Q: What does rev-vdW-DF2 give for Zr2SSe3 [P-3m1] (P-3m1 order with 25% unlike pairs)?
A: The energy relative to the P3m1 ordering is -0.001 meV/atom.

Task: estimate the PBE+D3(BJ) result for MoSSe [P-6m2].
Answer: energy relative to the P3m1 ordering 2.563 meV/atom

Q: What does r²SCAN+rVV10 give for Ti2SSe3 [P-3m1] (P-3m1 order with 25% unlike pairs) (remark: doubtful: it includes the strain energy of another functional's geometry)?
A: The energy relative to the P3m1 ordering is -0.329 meV/atom.

Q: What does PBEsol+U give for MgNiO2 [R-3m] (remark: doubtful: it includes the strain energy of another functional's geometry)?
A: The energy relative to the P3m1 ordering is -11.92 meV/atom.

Q: What does MACE-MPA-0 (machine-learned potential) give for Zr2CN [P-3m1]?
A: The energy relative to the P3m1 ordering is 18.35 meV/atom.

Task: estimate the PBE+D3(BJ) result for Mo2SSe3 [P-6m2].
Answer: energy relative to the P3m1 ordering 2.652 meV/atom

Q: What does optB88-vdW give for HfTaNbC3 [P-3m1] (P-3m1 order with 33% unlike pairs) (remark: doubtful: it includes the strain energy of another functional's geometry)?
A: The energy relative to the P3m1 ordering is 3.927 meV/atom.

Q: What does LDA give for Al4Te2SeS [P31m] (remark: doubtful: it includes the strain energy of another functional's geometry)?
A: The energy relative to the P3m1 ordering is -3.546 meV/atom.

Task: estimate the revTPSS result for TiTaNbC3 [P-3m1] (P-3m1 order with 33% unlike pairs) (remark: doubtful: it includes the strain energy of another functional's geometry).
Answer: energy relative to the P3m1 ordering 0.145 meV/atom

Task: estimate the r2SCAN result for PtSSe [Cm] (Cm order) (remark: doubtful: it includes the strain energy of another functional's geometry).
Answer: energy relative to the P3m1 ordering -5.625 meV/atom

Task: estimate the PBE result for Ti3NbAl2C2 [P-3m1] (P-3m1 order with 17% unlike pairs) (remark: doubtful: it includes the strain energy of another functional's geometry).
Answer: energy relative to the P3m1 ordering -0.149 meV/atom

Task: estimate the MS2 result for TiNbVN3 [P-6m2] (P-6m2 order with 0% unlike pairs) (remark: doubtful: it includes the strain energy of another functional's geometry).
Answer: energy relative to the P3m1 ordering 5.058 meV/atom

Task: estimate the PBEsol result for AlGaAs2 [P1].
Answer: energy relative to the P3m1 ordering 0.510 meV/atom

Task: estimate the PET-MAD-S 1.6 (machine-learned potential) result for CsRbZrF6 [P-3m1] (P-3m1 order with 0% unlike pairs).
Answer: energy relative to the P3m1 ordering -4.463 meV/atom

Task: estimate the PBE+D3(BJ) result for W2S3Se [P-6m2].
Answer: energy relative to the P3m1 ordering 1.968 meV/atom

Task: estimate the PBEsol result for WTeMoO9 [P-3m1] (P-3m1 order with 100% unlike pairs).
Answer: energy relative to the P3m1 ordering 0.003 meV/atom